HSE06 gives HgSeTe4Zn4 [R3m, rhombohedral] a calculated smallest valence-to-conduction band gap at the same k-point of 0.818 eV.
vdW-DF2 predicts that a N2ScTi2(010) slab [Immm, orthorhombic] (10.3 Å film) has an average DOS within approximately ±0.2 eV of the Fermi level of 0.738 states/eV per atom.
BEEF-vdW predicts that Ti6V6Mn2Cu [Fmmm] has a calculated E_gap of 0.00 eV.
HSE06 gives a Rh3Sn(111) slab [Pm-3m, cubic] (11.3 Å film) a calculated E_gap of 0.00 eV.
HSE06 gives neutral V_Br (site 1 of 2) in AsBr5Cs2 [I4mm, tetragonal] (32-atom cell, from the pure elements) (remark: doubtful: it includes the strain energy of another functional's geometry) a ΔE_f of 1.52 eV.
vdW-DF-cx predicts that CoPt2 [I4/mmm, tetragonal] has a magnetic moment per atom of 0.86 μB/atom.
PBEsol predicts that Mg2Pb5S5Se2 [Cm, monoclinic] (remark: doubtful: it relaxed to a cell whose proportions differ from the given one's by over 8%) has a calculated gap between the highest occupied and lowest unoccupied levels of 0.065 eV.
HSE06 predicts that neutral V_Al in AlGa5N6 [Pmm2, orthorhombic] (48-atom cell, from the pure elements) has a ΔE_f of 9.66 eV.
r2SCAN gives In substituting for Ca in rock-salt CaO [Fm-3m] (1 in 27) a substitutional energy of 4.87 eV.
r2SCAN gives BaCa3Ir [R-3m, rhombohedral] an average DOS within approximately ±0.4 eV of the Fermi level of 0.721 states/eV per atom.
PBEsol gives a face-centered cubic Pt(110) slab (9.7 Å film) an average DOS within approximately ±0.2 eV of the Fermi level of 1.867 states/eV per atom.
HSE06 gives Cs2S4Sn2Sr [C2/m, monoclinic] a formation energy per atom of -1.16 eV/atom.
HSE06 predicts that the (101) surface of Nb3Si2 [P4/mbm] (6.2 Å film) has a calculated E_gap of 0.00 eV.
r2SCAN predicts that Ga_Zn (6-fold site) in Nb6Zn7 [R-3m, rhombohedral] (1 in 28) has a substitutional energy of -0.56 eV.
PBEsol predicts that a film with its surfaces parallel to the (101) planes of Mo2Ti3Zn (about 9 Å thick ({310} on the underlying cubic axes), with Zr for the outermost Ti) has an average DOS within approximately ±0.2 eV of the Fermi level of 1.104 states/eV per atom.
SevenNet-l3i5 (machine-learned potential) gives a neutral Sn interstitial in AuSn2Sb [R3m] (28-atom cell, from the pure elements) (remark: doubtful: the cell, or its vacuum, may be too small for this result) a ΔE_f of 0.65 eV.